Calculations on the band of the rock of CH3 bonded to Al (mixed with the motion of the slab's own bonds; 2 modes per cell) at the reacting site after the step O-SiMe3* + AlMe2(OiPr) → O-AlMe(OiPr)* + SiMe4 (earlier: SiMe3(NMe2) binds at O-H and loses NMe2 as HNMe2) on α-cristobalite SiO2(101) with 4.9 single silanols per nm² (1.6 nm² cell) with r2SCAN+rVV10 (remark: such values missed their lab check in r2SCAN+rVV10; the product may have lower forms; less sure, as it couples to atoms that were held) yield a harmonic wavenumber of the band's lowest mode of 645 cm-1 and a harmonic wavenumber of the band's highest mode of 654 cm-1.
With r²SCAN, we obtain for an O atom (of a hydroxyl; neighbours In at 2.15 Å (which has 5 O), Zn at 2.30 Å (5 O), In at 2.42 Å (5 O); H at 0.974 Å; 0.97 Å from the defect) at interstitial H (charge +1; as a hydroxyl; nearest metals Zn at 2.6 Å, In at 2.6 Å, In at 2.7 Å, Zn at 2.9 Å and Ga at 3.2 Å) in InGaZnO₄ quenched into the amorphous state at 270 K ps⁻¹ (remark: such values missed their lab check; a learned potential made the glass; includes a lasting rearrangement of the glass; the sign means little, as η is near 1) a quadrupole coupling C_Q of ¹⁷O of -5.62 MHz and a field-gradient asymmetry η of 0.98.
With r2SCAN+rVV10, we obtain for layered hexagonal (held flat) AlN with Zn on 25% of the cation sites and Mo on 8.33% of the cation sites (stress-free, one quasi-random Al32Zn12Mo4N48 cell) (remark: an electronic state is unsure) an effective coordination number of Al of 4.3, a mean bond length of Al of 1.935 Å, an effective coordination number of Mo of 4.1, a mean bond length of Mo of 1.933 Å, an effective coordination number of Zn of 4.5 and a mean bond length of Zn of 2.055 Å.
Calculations on an O atom (neighbours Ga at 1.89 Å (which has 4 O), Zn at 1.96 Å (4 O), Zn at 2.08 Å (5 O), Zn at 2.23 Å (4 O)) in amorphous Ga-Zn oxide (Ga:Zn = 1:5) (defect-free, quenched sample 3, 1 eV broadening, energy scale calibrated to ZnO's measured peak) with r2SCAN with a full core hole (remark: such values missed their lab check; a learned potential made the glass) yield an onset of the O K-edge absorption (where the cross-section reaches 0.25 Mb) of 532.43 eV, a centroid of the O K-edge absorption (over 528 to 548 eV) of 538.36 eV, a peak energy of the O K-edge absorption (1st of 2 peaks) of 534.7 eV and a peak energy of the O K-edge absorption (2nd of 2 peaks) of 545.2 eV.
Calculations on the gas-phase abstraction Ru(cod)(CO)3 + NH2 → Ru(cyclo[CH2CH2CHCHCH2CHCHCH])(CO)3 + NH3 (cod: 1,5-cyclooctadiene) with ωB97X-D3(BJ) yield a C-H distance (reacting bond in the first reactant) of 1.10 Å, a C-H Mayer bond order (reacting bond in the first reactant) of 0.94, a Hirshfeld charge on the Ru in the first reactant of 0.27 e and a Hirshfeld charge on the C at the reaction site in the first reactant of -0.07 e.
Calculations on an O atom (bonded to 3 In; 3.80 Å from the defect) at an O vacancy with one H 2.5 Å away (charge -1; as H on metal; the missing O was bonded to 3 In; the metals nearest to the vacant site are In at 1.7 Å, In at 2.0 Å, In at 2.5 Å, In at 3.3 Å and In at 4.0 Å) in amorphous form of In₂O₃ with LAK on r2SCAN geometries (remark: such values missed their lab check; a learned potential made the glass; it may ionize in a larger cell; metals trap two of the electrons, and in HSE06 such forms are almost never as stable as charge +1) yield a quadrupole coupling C_Q of ¹⁷O of 3.95 MHz.
Calculations on the homogeneous gas-phase reaction of the Al(N(CH₃)₂)3 precursor with Si₂H₆ (silylated product Al(N(CH₃)₂)2(SiH₃), byproduct SiH₃N(CH₃)₂) with r2SCAN-D4//ωB97X-D3(BJ) (remark: not checked against measurements) yield a reaction enthalpy at 298 K of 29.7 kJ/mol.
With rev-vdW-DF2, we obtain for the reaction Si3H8* → SiH3SiH2* + SiH3* on Ru/Si-terminated CsCl-type RuSi(110) precovered with 2.1 tmm per nm² (0.97 nm² cell, tmm: trimethylenemethane) (remark: this method missed its lab check on clean surfaces' barriers; a bond is so stretched that an adsorbate may be little more than its pieces; the barrier may be far too high, as the path may not begin at the reactant's lowest pose; the layer rearranges into a higher form than its reference, and a lower one may exist) a reverse activation barrier from the separately adsorbed products of 2.49 eV.